Calculated properties

According to mBEEF, BaSe2S (P-421m, tetragonal) has an electron effective mass of 0.65 m_e.